[r2SCAN] Pt2Si [I4/mmm], in shear on (011) along [11-1], other stresses relaxed: ε⊥ (normal to the slip plane) at shear strain γ = 1.4% = 0.0 %, ε⊥ (normal to the slip plane) at shear strain γ = 2.4% = 0.0 %, ε⊥ (normal to the slip plane) at shear strain γ = 3% = 0.0 %, ε⊥ (normal to the slip plane) at shear strain γ = 3.5% = 0.0 %, ε⊥ (normal to the slip plane) at shear strain γ = 4.4% = 0.0 %, ε⊥ (normal to the slip plane) at shear strain γ = 5.2% = 0.0 %
[r2SCAN] RuSi [Pm-3m], in shear on (001) along [100], other stresses relaxed (remark: past the first instability in r2SCAN): ε⊥ (normal to the slip plane) at shear strain γ = 35% = 8.3 %